{"formula": "amorphous-phase In₂O₃", "case": "In atom (bonded to 5 O and 1 H; to 6 O without the defect; 2.04 Å from the defect) at an O vacancy holding two H (charge +2; as one H on metal and a hydroxyl; the missing O was bonded to 3 In; nearest metals In at 2.2 Å, In at 2.3 Å, In at 2.4 Å, In at 3.2 Å and In at 3.2 Å)", "xc": "LAK on r2SCAN geometries", "remark": "such values missed their lab check, which had only other elements; a learned potential made the glass; the sign means little, as η is near 1", "¹¹⁵In C_Q [MHz]": 129}
{"formula": "amorphous In-Zn mixed oxide with a molar In-to-Zn ratio of 5:1", "case": "In atom (bonded to 6 O at 2.11 to 2.38 Å), pristine structure from quench run 7", "xc": "r2SCAN with semicore states", "remark": "such values missed their lab check, which had only other elements; a learned potential made the glass", "¹¹⁵In C_Q [MHz]": -233}
{"formula": "amorphous 10:1:1 indium-gallium-zinc oxide", "case": "In atom (bonded to 5 O; 3.97 Å from the defect) at an O vacancy holding two H (charge +2; as one H on metal and a hydroxyl; the missing O was bonded to 2 In and 1 Ga; nearest metals Ga at 1.8 Å, In at 2.0 Å, In at 2.3 Å, In at 3.2 Å and In at 3.5 Å)", "xc": "HSE06 on r2SCAN geometries", "remark": "such values missed their lab check, which had only other elements; a learned potential made the glass; the sign means little, as η is near 1", "¹¹⁵In C_Q [MHz]": 269}
{"formula": "amorphous In-Ga mixed oxide with a molar In-to-Ga ratio of 1:1", "case": "In atom (bonded to 5 O at 2.05 to 2.16 Å), pristine structure from quench run 8", "xc": "r2SCAN with semicore states", "remark": "such values missed their lab check, which had only other elements; a learned potential made the glass", "¹¹⁵In C_Q [MHz]": 292}
{"formula": "amorphous 3:2:1 indium-gallium-zinc oxide", "case": "In atom (bonded to 5 O; 3.83 Å from the defect) at an O vacancy holding one H (charge -1; as H on metal; the missing O was bonded to 1 In, 1 Ga and 2 Zn; nearest metals Ga at 1.8 Å, Zn at 2.1 Å, In at 2.4 Å, Zn at 2.7 Å and Ga at 3.2 Å)", "xc": "LAK on r2SCAN geometries", "remark": "such values missed their lab check, which had only other elements; a learned potential made the glass; it may ionize in a larger cell; metals trap two of the electrons, and in HSE06 such forms are almost never as stable as charge +1; the sign means little, as η is near 1", "¹¹⁵In C_Q [MHz]": 266}
{"formula": "amorphous In-Ga mixed oxide with a molar In-to-Ga ratio of 2:1", "case": "In atom (bonded to 5 O; to 6 O without the defect; 2.87 Å from the defect) at interstitial H (charge -1; as a hydroxyl; nearest metals In at 2.6 Å, In at 2.6 Å, In at 2.6 Å, Ga at 2.8 Å and In at 2.9 Å)", "xc": "r²SCAN", "remark": "such values missed their lab check, which had only other elements; a learned potential made the glass; it may ionize in a larger cell; metals trap two of the electrons, and in HSE06 such forms are almost never as stable as charge +1", "¹¹⁵In C_Q [MHz]": 240, "quadrupolar asymmetry": 0.25}
{"formula": "amorphous In-Ga-Zn oxide (In:Ga:Zn = 2:1:2)", "case": "In atom (bonded to 5 O; to 6 O without the defect; 2.13 Å from the defect) at an O vacancy (charge 0; the missing O was bonded to 3 In and 1 Zn; nearest metals In at 1.7 Å, Zn at 1.8 Å, In at 2.1 Å, In at 2.6 Å and Zn at 3.5 Å)", "xc": "HSE06 on r2SCAN geometries", "remark": "such values missed their lab check, which had only other elements; a learned potential made the glass", "¹¹⁵In C_Q [MHz]": 213}
{"formula": "amorphous In-Zn mixed oxide with a molar In-to-Zn ratio of 1:5", "case": "In atom (bonded to 4 O and 2 H; to 5 O without the defect; 1.92 Å from the defect) at an O vacancy holding two H (charge 0; as two H on metals; the missing O was bonded to 2 In and 2 Zn; nearest metals Zn at 1.9 Å, In at 2.2 Å, In at 2.5 Å, Zn at 2.7 Å and Zn at 3.6 Å)", "xc": "HSE06 on r2SCAN geometries", "remark": "such values missed their lab check, which had only other elements; a learned potential made the glass", "¹¹⁵In C_Q [MHz]": 225}
{"formula": "amorphous In-Zn mixed oxide with a molar In-to-Zn ratio of 2:1", "case": "In atom (bonded to 6 O; to 5 O without the defect; 2.56 Å from the defect) at interstitial H (charge +1; as a hydroxyl; nearest metals In at 2.6 Å, Zn at 2.6 Å, In at 2.7 Å, In at 2.7 Å and In at 3.0 Å)", "xc": "LAK on r2SCAN geometries", "remark": "such values missed their lab check, which had only other elements; a learned potential made the glass; includes a lasting rearrangement of the glass", "¹¹⁵In C_Q [MHz]": 160}
{"formula": "amorphous In-Zn oxide (In:Zn = 1:1)", "case": "In atom (bonded to 5 O; to 6 O without the defect; 3.63 Å from the defect) at an O vacancy holding one H (charge +1; as H on metal; the missing O was bonded to 1 In and 3 Zn; nearest metals Zn at 2.0 Å, In at 2.2 Å, Zn at 2.3 Å, In at 3.0 Å and Zn at 3.1 Å)", "xc": "r²SCAN", "remark": "such values missed their lab check, which had only other elements; a learned potential made the glass; includes a lasting rearrangement of the glass", "¹¹⁵In C_Q [MHz]": 356, "quadrupolar asymmetry": 0.09}
{"formula": "amorphous In-Ga-Zn oxide (In:Ga:Zn = 4:1:1)", "case": "In atom (neighbours O at 2.10, 2.12, 2.15 and 2.23 Å; H at 1.84 Å; nearest metal In at 3.17 Å; 1.84 Å from the defect) at an O vacancy holding two H (charge 0; as two H on metals; the missing O was bonded to 3 In and 1 Zn; nearest metals In at 2.2 Å, Zn at 2.2 Å, In at 2.3 Å, In at 2.5 Å and Ga at 3.2 Å)", "xc": "r²SCAN", "remark": "such values missed their lab check, which had only other elements; a learned potential made the glass", "¹¹⁵In C_Q [MHz]": 306, "quadrupolar asymmetry": 0.72}
{"formula": "amorphous 1:4:1 indium-gallium-zinc oxide", "case": "In atom (bonded to 5 O at 2.00 to 2.39 Å), pristine structure from quench run 3", "xc": "LAK on r2SCAN geometries", "remark": "such values missed their lab check, which had only other elements; a learned potential made the glass", "¹¹⁵In C_Q [MHz]": -283}